Calculated properties

PBEsol predicts that a neutral Au self-interstitial (Au_{i}) in Au (periodic cell with 27 atoms) has a maximum atomic displacement in the host lattice of 0.406 angstrom.
PBEsol predicts that a neutral Cu interstitial defect (Cu_{i}) in Ga2NP in P3m1, trigonal (periodic cell with 36 atoms) has a maximum atomic displacement in the host lattice of 0.536 angstrom.
r²SCAN gives a neutral Ti self-interstitial (Ti_{i}) in ordered Zr0.25Ti0.75O2 in P2, monoclinic (periodic cell with 24 atoms) a maximum atomic displacement in the host lattice of 0.221 angstrom.
PBEsol predicts that a neutral Li interstitial defect (Li_{i}) in Cr2O3 in R-3c, rhombohedral (periodic cell with 40 atoms) has a maximum atomic displacement in the host lattice of 0.168 angstrom.
PBE predicts that a neutral Ga monovacancy (V_{Ga}) (4-fold site) in Ga2CS in P3m1, trigonal (+2% biaxial strain in the (0001) plane of the ordered structure, 36-atom supercell) has a maximum atomic displacement in the host lattice of 0.289 angstrom.
PBEsol gives a neutral H interstitial defect (H_{i}) in PbAl2S4 in Cccm, orthorhombic (periodic cell with 28 atoms) a maximum atomic displacement in the host lattice of 0.337 angstrom.
PBEsol predicts that a neutral H interstitial in NaFeAs in P4/nmm (24-atom cell) has a maximum atomic displacement in the host lattice of 0.190 angstrom.
PBEsol predicts that a neutral Se monovacancy (V_{Se}) in cubic Na3SbSe4 (periodic cell with 32 atoms) has a maximum atomic displacement in the host lattice of 0.351 angstrom.
PBE predicts that a neutral O monovacancy (v_{O}) (site 3 of 3) in ZnV2O6 in C2, monoclinic (periodic cell with 36 atoms) has a maximum atomic displacement in the host lattice of 1.131 angstrom.
PBE+D3(BJ) predicts that a neutral S self-interstitial (S_{i}) in ordered In0.25Ga0.75Se0.75S0.25 in P3m1, trigonal (periodic cell with 32 atoms) has a maximum atomic displacement in the host lattice of 1.103 angstrom.
r²SCAN predicts that a neutral Th self-interstitial (Th_{i}) in NaTh3 in Pm-3m, cubic (periodic cell with 32 atoms) has a maximum atomic displacement in the host lattice of 3.764 angstrom.
PBEsol predicts that a neutral Ti interstitial in Zr3TiO8 in I-42m (24-atom cell) has a maximum atomic displacement in the host lattice of 0.241 angstrom.